| Compound | Space group | System | Functional | Remark | Result |
|---|---|---|---|---|---|
| scandium titanium tin nitride ScTiSnN | #186 | - | DFT-r2SCAN | - | lattice constant a 3.203 Å; lattice constant c 13.99 Å; density 6.028 g/cm³; mean distance to the nearest neighbour 2.353 Å; shortest distance between two atoms 2.140 Å |
| Pd13In3 | Amm2 | Ga substituting for In (next to 1 In and 11 Pd), 1 in 6 | DFT-PBEsol | - | density of states within about 0.4 eV of the Fermi level 0.858 states/eV per atom |
| Co<sub>2</sub>PtNi<sub>3</sub> intermetallic | #166 | (0001) face, 18.5-Å-thick slab | DFT-HSE06 | doubtful: it includes the strain energy of another functional's geometry | surface energy 0.82 J/m² |
| AgZnGa intermetallic | - | (11-20) thin film, around 9 angstroms thick, outermost silver swapped out for lithium | DFT-r2SCAN | - | density of states within about 0.2 eV of the Fermi level 0.300 states/eV per atom |
| strontium zinc tungstate(100) | #87 | 5.5-Å-thick slab | DFT-HSE06 | - | ionization potential 5.95 eV |
| double perovskite Sr<sub>2</sub>IrCuO<sub>6</sub> | - | - | DFT-PBEsol | not the ground state | net moment 0.31 μB per atom |
| lanthanum rhodium antimonide La<sub>6</sub>RhSb<sub>2</sub> | #157 | - | vdW-DF-cx | - | density of states within about 0.4 eV of the Fermi level 1.226 states/eV per atom |
| magnesium zinc cadmium selenide Mg<sub>3</sub>Zn<sub>4</sub>Cd<sub>2</sub>Se<sub>9</sub> | #8 | - | DFT-r2SCAN | - | energy of formation -1.02 eV per atom |
| In<sub>2</sub>Ga<sub>2</sub>S<sub>3</sub>Se<sub>3</sub>(100) | #5 | 14.3-Å-thick slab | DFT-PBEsol | - | mean distance to the nearest neighbour 2.458 Å; distance between the film's outermost nuclei 12.76 Å; shortest distance between two atoms 2.310 Å |
| TiPd<sub>2</sub>Zn<sub>3</sub> intermetallic | #99 | - | DFT-PBEsol | - | density of states within about 0.2 eV of the Fermi level 0.544 states/eV per atom; spin polarisation near the Fermi level -5.66 %; shear modulus (Hill average) 33.12 GPa; Young's modulus (Hill average) 92.21 GPa; elastic constant C11 152.5 GPa; elastic constant C12 147.7 GPa |
| ScCuAlSn | Pmmm | - | DFT-r2SCAN | - | density of states within about 0.4 eV of the Fermi level 0.337 states/eV per atom |
| francium copper arsenide Fr<sub>3</sub>Cu<sub>3</sub>As<sub>2</sub> | #166 | neutral As-site vacancy, supercell size: 32 atoms | DFT-r2SCAN | - | net spin moment of the cell 1 μB; largest spin moment on one atom 0.052 μB |
| ordered Mg<sub>0.5</sub>Zn<sub>1.5</sub>Y | #164 | Ti incorporated on the Y sublattice (site 3 of 3), on 1 of 12 sublattice sites | SOGGA | doubtful: it includes the strain energy of another functional's geometry | substitution energy 0.77 eV |
| platinum nickel fluoride PtNiF<sub>2</sub> | #166 | neutral F self-interstitial, supercell size: 36 atoms | DFT-PBEsol | - | density of states within about 0.4 eV of the Fermi level 0.596 states/eV per atom; spin polarisation near the Fermi level -4.13 %; net spin moment of the cell 18.07 μB; largest spin moment on one atom 1.618 μB |
| ordered In<sub>0.25</sub>Al<sub>0.75</sub>P | #8 | neutral H interstitial, supercell size: 48 atoms | DFT-r2SCAN | - | computed widest gap near the Fermi level 1.857 eV; computed gap between filled and empty levels 0.000 eV |
| InAlTe3 | P21/c | (001) surface, 11.1 Å film | r²SCAN+D4 | - | electron affinity 4.20 eV |
| uranium cobalt silicide U<sub>2</sub>Co<sub>3</sub>Si | #194 | (10-10) face, 13.1-Å-thick slab | rVV10 | - | computed band gap 0.00 eV |
| Ti<sub>2</sub>Pt<sub>3</sub>S<sub>5</sub>Se<sub>5</sub> | #1 | Ta incorporated on the Ti sublattice (next to 3 S and 3 Se), on 1 of 4 sublattice sites | r²SCAN+D3(BJ) | - | substitution energy 1.11 eV |
| double perovskite LiLa<sub>2</sub>RuO<sub>6</sub> | - | neutral O self-interstitial, pure-element reservoirs, 40-atom supercell | BLYP | not the ground state; doubtful: it includes the strain energy of another functional's geometry | defect formation energy 2.09 eV |
| Rb2NiCl5 | I4mm | - | r²SCAN0 | - | computed widest gap near the Fermi level 2.149 eV; computed gap between filled and empty levels 2.149 eV; largest spin moment on one atom 1.198 μB |
| Sr<sub>2</sub>Mg<sub>2</sub>SiSn | #11 | - | HISS | - | volume 28.0 Å³ per atom |
| Ti<sub>7</sub>Sn<sub>4</sub> intermetallic | #166 | (10-11) face, 9.5-Å-thick slab | r²SCAN+D3(BJ)-ATM | - | work function 3.79 eV |
| scandium manganese gallium carbide Sc<sub>2</sub>Mn<sub>2</sub>Ga<sub>2</sub>C | #12 | (010) face, 8.2-Å-thick slab | DFT-HSE06 | doubtful | work function 3.47 eV |
| calcium copper gallium silicide Ca<sub>2</sub>Cu<sub>4</sub>Ga<sub>3</sub>Si | #115 | - | r²SCAN+SOC | - | energy of formation -0.33 eV per atom |
| palladium tin selenide PdSnSe<sub>3</sub> | #11 | 2D sheet, thickness 1 layer | optB88-vdW | doubtful | work function 5.23 eV |
| Ta<sub>3</sub>W<sub>4</sub>Mo<sub>2</sub> intermetallic | #164 | - | r²SCAN+SOC | - | volume 16.4 Å³ per atom |
| V<sub>4</sub>NiGa intermetallic | #65 | - | HISS+SOC | - | density of states within about 0.2 eV of the Fermi level 0.501 states/eV per atom |
| Hf<sub>5</sub>Co<sub>4</sub>Zn intermetallic | #123 | (110) face, 8.9-Å-thick slab | DFT-HSE06 | doubtful | work function 4.13 eV |
| BaAg4As2 | P42/mnm | (001) surface, 10.7 Å film | DFT-PBEsol | - | work function 3.88 eV |
| Ag<sub>5</sub>InSn intermetallic | #123 | Ge incorporated on the Sn sublattice, on 1 of 4 sublattice sites | r²SCAN+D3(BJ)-ATM | doubtful | density of states within about 0.4 eV of the Fermi level 0.342 states/eV per atom |
| ScAuGa intermetallic | #194 | neutral Au antisite on the Ga site, pure-element reservoirs, 36-atom supercell | DFT-PBEsol | doubtful | defect formation energy 0.19 eV |
| Ca<sub>2</sub>LuSbO<sub>6</sub>(11-20) | #148 | 5.7-Å-thick slab | DFT-r2SCAN | - | surface energy 1.28 J/m² |